Computed values

In-Ga-Zn oxide (amorphous, 3:1:1 metal atomic ratio), Ga atom (bonded to 4 O; 3.27 Å from the defect) at interstitial H (charge -1; as a hydroxyl; nearest metals In at 2.4 Å, In at 2.5 Å, In at 2.9 Å, Ga at 2.9 Å and Ga at 3.3 Å) by HSE06 on r2SCAN geometries (remark: such values missed their lab check; a learned potential made the glass; metals trap two of the electrons, and in HSE06 such forms are almost never as stable as charge +1) → ⁷¹Ga quadrupole coupling C_Q (eQV_zz/h) 20.5 MHz